Calculated properties

According to DFT-r2SCAN, Ac4 Pt3 Te1 (Amm2) has a calculated band-gap energy of 0.00 eV.

At the DFT-HSE06 level, Ag16 Cd8 O32 Pd1 Si7 (P1) shows a calculated band-gap energy of 1.25 eV.

At the r²SCANh level, Ag7 Al8 Cd16 Na1 S32 (I-42m) shows a calculated band-gap energy of 2.48 eV.

According to HSE06+D3, CuAlGeTe4 (I-4) has a calculated band-gap energy of 0.71 eV.

At the DFT-HSE06 level, O16 P4 W1 Y3 (P1) shows a calculated band-gap energy of 3.66 eV.

At the DFT-r2SCAN level, Cr1 Cu1 S4 Zr1 (Imma) shows a calculated band-gap energy of 0.31 eV.

At the DD-r²SCANH level, olivine-type Mg2SiS4 shows a calculated band-gap energy of 4.83 eV.

At the DFT-HSE06 level, La1 Pd1 Sr1 (Cmcm) shows a calculated band-gap energy of 0.00 eV.

At the evGW0 level, ZnGa2O4 (zinc gallium oxide) (R-3) shows a calculated band-gap energy of 5.23 eV.

At the DFT-HSE06 level, Sr4As2S (I-42d) shows a calculated band-gap energy of 2.13 eV.

At the r²SCAN+rVV10 level, Ag1 Cs1 S3 Te1 (P2_13) shows a calculated band-gap energy of 2.52 eV. Experiment gives Ag1 Cs1 S3 Te1 (β-KAgTeS3 type) a band gap of 2.4 eV.

At the HSEsol level, MgGeTeO6 (P42nm) shows a calculated band-gap energy of 3.38 eV.

At the DFT-HSE06 level, La2Ti2O7 (Cmc21) shows a calculated band-gap energy of 4.45 eV. Measurements on La2Ti2O7 (P21) find an optical gap of 4.0 eV.

At the DFT-HSE06 level, Mg2 O8 Pb3 (P6_3mc) shows a calculated band-gap energy of 2.09 eV.

According to DFT-HSE06, lanthanum iron garnet (La3Fe5O12) has a calculated band-gap energy of 3.22 eV.

According to DD-RSH-CAM, PrInO3 (Pnma) (remark: 4f levels left out) has a calculated band-gap energy of 5.25 eV.

At the OFR2 level, Fe2Al3 (I4/mmm) shows a calculated band-gap energy of 0.00 eV.

At the DFT-HSE06 level, F7 O1 P1 Sn1 (Pbca) shows a calculated band-gap energy of 7.03 eV.

At the GW (G0W0@r²SCAN) level, Ba2CaPd3O6 (Fmmm) shows a calculated band-gap energy of 3.10 eV.

According to DFT-HSE06, In24 O56 Ta1 V7 (Fmm2) has a calculated band-gap energy of 2.87 eV.

At the DFT-HSE06 level, Cl1 Cs2 H1 O1 (P2_1/m) shows a calculated band-gap energy of 5.22 eV.

At the DFT-PBEsol level, Ag1 Cu7 N16 P8 (I-4) shows a calculated band-gap energy of 1.80 eV.

According to DFT-PBEsol, Bi2 Ca1 La2 (P4/mbm) has a calculated band-gap energy of 0.00 eV.

At the DFT-HSE06 level, Al1 Cu1 Hg2 S4 (I-42m) shows a calculated band-gap energy of 1.45 eV.

According to DFT-r2SCAN, Ge1 Hg3 O4 (P1) has a calculated band-gap energy of 2.36 eV.

At the DFT-HSE06 level, Cs2 Te4 Zn3 (Ibam) shows a calculated band-gap energy of 2.63 eV.

At the DFT-HSE06 level, Ba1 O12 Sr3 Zr4 (Pm) shows a calculated band-gap energy of 5.15 eV.

At the DFT-HSE06 level, Cd3 Hg1 O4 (Pmn2_1) shows a calculated band-gap energy of 0.60 eV.

According to DFT-HSE06, Cu3 Sb1 Te4 (I-42m) has a calculated band-gap energy of 0.00 eV.

According to DFT-r2SCAN, dolomite-type SrSn(BO3)2 (R-3) has a calculated band-gap energy of 4.61 eV.

At the DFT-r2SCAN level, Cd1 Mg2 Y3 (P-3m1) shows a calculated band-gap energy of 0.00 eV.

At the r²SCAN+U level, alpha-cupric iodate shows a calculated band-gap energy of 2.26 eV.